Formula  Symmetry  Case  Theory  Remark  Result
BN  F-43m  vanadium (V, which isn't a vacancy) on B's site, charge +1, spin 1/2, about D2d symmetry, nucleus: B with 4 N at 1.55 to 1.57 Å, 4.44 Å from the atom with the most spin, mean of 8 alike  PBEsol on HSE06 geometries  not a gapped ground state in this method  isotropic ¹¹B hyperfine coupling constant 0.30 MHz; ¹¹B anisotropic hyperfine constant b (A∥ = a + 2b) 0.28 MHz; boron-11 quadrupole coupling constant (QCC) -0.17 MHz; local spin population from Voronoi analysis 0.000 electrons
3C-carborundum  F4̄3m  B-B pair (B_{C}–B_{Si}), 3C polytype, charge -1, spin 1/2, about C3v symmetry, nucleus: B with 3 Si at 1.93 Å and 1 B at 2.06 Å, part of the defect and with the most spin  r2SCAN on HSE06 geometries  in a test radical the isotropic part was over 25% off the all-electron value  isotropic ¹¹B hyperfine coupling constant 74.2 MHz; ¹¹B anisotropic hyperfine constant b (A∥ = a + 2b) 25.7 MHz